Computed values

PBE predicts that MgCo6Ge6 (space group P6/mmm) has a density of 7.88 g/cm³, an energy above competing phases of 7 meV/atom, a cohesive energy of 4.38 eV/atom and a states at Fermi level of 0.40 per eV per atom.
PBEsol gives monoclinic InLi$_3$Cl$_6$ (space group C2/m) a density of 2.77 g/cm³.
PBE gives Al$_2$CoY (space group Cmcm) a density of 4.71 g/cm³, an energy above competing phases of -23 meV/atom, a cohesive energy of 4.56 eV/atom and a states at Fermi level of 0.82 per eV per atom.
r2SCAN+rVV10 gives NbBiCa$_2$O$_6$ (space group R3) a density of 5.74 g/cm³, an energy above competing phases of 45 meV/atom and a cohesive energy of 5.85 eV/atom.
r²SCAN predicts that Rh$_2$Eu$_3$LaSi$_6$ (space group P6/mmm) has a density of 6.31 g/cm³, an energy above competing phases of 36 meV/atom, a cohesive energy of 4.93 eV/atom and a states at Fermi level of 0.85 per eV per atom.
r²SCAN predicts that Ba$_3$C$_2$N$_4$Te (space group P$\bar{3}$m1) has a density of 4.14 g/cm³, an energy above competing phases of 48 meV/atom and a cohesive energy of 5.40 eV/atom.
In the lab, BeTe (F-43m) shows a cohesive energy of 661 kJ/mol (heats of formation). In the lab, BeTe (zincblende, F-43m) shows a density of 5.09 g/cm³ (calculated (X-ray) density). r²SCAN gives NiAs-type BeTe a density of 5.84 g/cm³, an energy above competing phases of 568 meV/atom, a cohesive energy of 2.93 eV/atom and a states at Fermi level of 0.11 per eV per atom.
r²SCAN gives Co$_3$CeP$_2$ (space group P6/mmm) a density of 7.66 g/cm³, a cohesive energy of 4.82 eV/atom and a states at Fermi level of 0.75 per eV per atom.
r²SCAN predicts that Rh$_2$CaO$_4$ (space group Pnma) has a density of 6.79 g/cm³, an energy above competing phases of -45 meV/atom and a cohesive energy of 5.14 eV/atom.
r2SCAN+U predicts that Th2MoO4(PO4)2 (space group C2/c) has a density of 3.94 g/cm³.
r2SCAN+U+rVV10 predicts that FeCsO$_2$ (space group Pnma) has a density of 4.94 g/cm³.
r2SCAN+rVV10 predicts that Sc$_2$ClF$_5$ (space group Imm2) has a density of 2.87 g/cm³, an energy above competing phases of 26 meV/atom and a cohesive energy of 5.73 eV/atom.
r2SCAN+rVV10 predicts that beta-SrCN$_2$ has a density of 3.12 g/cm³, an energy above competing phases of -391 meV/atom and a cohesive energy of 5.82 eV/atom.
When BiAgS2 (phase not stated) is measured, the density is 7.02 g/cm³ (300 K, X-ray density). r2SCAN+D4 predicts that BiAgS$_2$ (space group P3m1) has a density of 6.50 g/cm³.
When TiNa2O3 (phase not stated) is measured, the density is 3.19 g/cm³. r2SCAN+U gives TiNa$_2$O$_3$ (space group C2/m) a density of 3.59 g/cm³ and an energy above competing phases of -21 meV/atom.
r2SCAN+U predicts that NiCu$_2$O$_3$ (space group C2/m) has a density of 6.64 g/cm³.